DFT results

Formula  Space group  System  Method  Remark  Result
one excess Ag atom in organosilicate low-k dielectric (SiCOH) with 1/4 of bridges as CH2  -  charge state 0, averaged over the lowest-energy site in each cell  DFT (r2SCAN)  this method missed its lab check; the glass is a bond-switching model  nearest-neighbour distance from Ag 2.77 Å
amorphous indium-zinc oxide (1:3 In:Zn)  -  O atom (bonded to 3 In; 3.15 Å from the defect) at an O vacancy holding two H (charge 0; as two H on metals; the missing O was bonded to 1 In and 3 Zn; nearest metals In at 2.0 Å, Zn at 2.1 Å, Zn at 2.1 Å, Zn at 2.3 Å and In at 3.3 Å)  LAK on r2SCAN geometries  such values missed their lab check; a learned potential made the glass  C_Q (e²qQ/h) of ¹⁷O 4.23 MHz
gas-phase ion-pair formation e⁻ + Pt(OH)(acac) → Pt(OH)⁺ + acac⁻ + e⁻  -  acac: acetylacetonato  ωB97M-V//ωB97X-D3(BJ)  not checked against measurements  0 K thermochemical limit for the reaction 9.78 eV
AlN(10-10) surface with each top-layer Al capped by one NH2 and each top-layer N by one H  -  band of the bend of NH bonded to three Al (the highest in wavenumber of 4 such; one mode per cell) at the reacting site after the step N-H* + HfCl4 → N-HfCl3* + HCl, cell area 0.9 nm²  r2SCAN+rVV10  not checked against measurements; noisy force constants; the product may have lower forms  IIR per cell (E ⊥ surface) 0.3 km/mol
the aqueous cleavage of the Ge-O bond of Ge(OH)3-OGe(OH)3 (a cluster model of GeO2) by HF2⁻  -  1 further explicit water, etchant at 1 mol/L, associative path  r2SCAN-D4/SMD//B3LYP-D4  this method missed its lab check; with so few waters the barrier may be far off  Δ‡G at 25 °C (greatest increase from the reactants or any preceding local minimum) 21.3 kJ mol⁻¹; decadic logarithm of the Eyring–Polanyi rate per bond in s⁻¹ at 25 °C with etchant at 1 mol dm⁻³ 9.1
amorphous SiO2 with 2.1 OSiMe3 and 2.1 OH per nm²  -  C atom (in C5H9N2, which has no bond to the surface; bonded to 3 H and N; C-N 1.46 Å) of reacted 1,3-dimethylimidazol-2-ylidene (turned into C5H9N2 (with H from the slab, with no bond to the surface)), coverage 0.69 per nm²  r2SCAN+rVV10  one small patch, and a learned potential made the glass; the surface is metastable, as it has a lower form; other products may be lower  bonded C–H distance 1.09 Å; z − z(top heavy atom of the adsorbate-free surface) -2.6 Å
trigonal Nb2N  P-31m  Sb impurity, rich limits from the elemental reference phases or the onset of spontaneous vacancy formation, neglecting secondary compound phases  RPBE on r2SCAN geometries  the same calculation in r2SCAN missed its lab check; this route is in doubt  equilibrium activation energy for diffusion by the Nb vacancy mechanism, relative to its most stable site (Nb-rich limit) 5.15 eV; equilibrium activation energy for diffusion by the Nb vacancy mechanism, relative to its most stable site (N-rich limit) 3.93 eV
4H-SiC  -  Sc atom occupying a Si lattice site paired with a vanadium atom occupying a Si lattice site, Si(k) and Si(k) sites, total magnetization 1 μ_B (q = -1) and 2 μ_B (q = -2)  DD-r2SCAN  the pair isn't bound at some charges; such values missed their lab check  photon energy of vertical emission on electron capture at charge -1, if radiative 0.31 eV; vertical defect-to-conduction-band transition energy, initial charge -2 1.13 eV; vertical luminescence energy for valence-band hole capture, initial defect charge -2 2.37 eV; vertical photoionization energy for hole emission from charge state -1 3.19 eV
second transition state in the aqueous cleavage of the Si-C bond of Si(OH)F2-CH2SiH3 (a cluster model of SiC or SiCO) by water (helped by NH3)  -  3 further explicit waters, etchant at 1 mol/L, associative path; at this point: Si-C breaks and H transfer  B3LYP-D4/C-PCM  -  d(Si–C) for the bond to the leaving group 2.748 Å; imaginary frequency magnitude 437 1/cm
pristine GaN (10-10) facet  -  Al atom (bonded to O and 2 C, and to N of the surface) of intact adsorbed AlMe2(OiPr), coverage = 1.01/nm2  r2SCAN ΔSCF on r2SCAN+rVV10 geometries  its lab check passed, but had no case like this; its calibration, in a metal, may not carry over; at best metastable, as a reacted form is lower  EB(Al 2p3/2) (adsorbate-free surface E_vac = 0, calibrated to one experimental line) 77.52 eV
As in place of Si at the coincident-lattice interface between the Si-terminated (111) face of CoSi2 and the (110) face of bcc Ta  -  1 solute per 1.22 nm², 5:8 surface unit cell match, twist angle 24.7°, Ta strain 0.5% and -1.5%  DFT (PBEsol)  the same calculation in r2SCAN missed its lab check; an idealized interface, with no sites tried inside the Ta; the conductor would break within itself first  change in Griffith work of interfacial separation per solute atom (Rice-Wang, negative if embrittling), solute on the tantalum fracture surface -0.84 eV
one adsorbed Zr atom on an W(100) substrate  -  -  transition-state theory on RPBE with r2SCAN+rVV10's prefactor  the same calculation in r2SCAN+rVV10 missed its lab check on barriers  k_hop per path along the easiest direction (T = 25 °C) 3.3e-08 s⁻¹; k_hop per path along the easiest direction (T = 100 °C) 0.00035 s⁻¹; k_hop per path along the easiest direction (T = 250 °C) 13 s⁻¹; k_hop per path along the easiest direction (T = 400 °C) 4600 s⁻¹